First-principles data

We ran r2SCAN meta-GGA on Ta at the Σ11 (332)[1-10] symmetric tilt grain boundary in fcc Cu (one solute atom per 1.20 nm²) (remark: not checked against measurements) and found that its ΔE_seg,FS from substitutional bulk Cu, minimum-energy site on either fracture surface, negative if bound is -0.21 eV.
We ran r2SCAN meta-GGA on a Ga atom (bonded to 4 O; 3.47 Å from the defect) at an O vacancy holding one H (charge -1; as H on metal; the missing O was bonded to 1 In and 2 Ga; nearest metals Ga at 1.7 Å, Ga at 2.1 Å, Ga at 2.5 Å, In at 3.2 Å and In at 3.4 Å) in non-crystalline In–Ga–Zn oxide with [In]:[Ga]:[Zn] = 1:2:1 (remark: not checked against measurements; a learned potential made the glass; metals trap two of the electrons, and in HSE06 such forms are almost never as stable as charge +1; includes a lasting rearrangement of the glass; without the cell's charged background, about 0.2 eV higher per unit of positive charge; with the core hole its sign may differ) and found that its initial-state Ga 1s core-level shift (CLS) from the mean Ga binding energy in the defect-free film is 0.34 eV and its initial-state Ga 1s core-level binding energy shift relative to the same atom in the defect-free structure is 0.18 eV.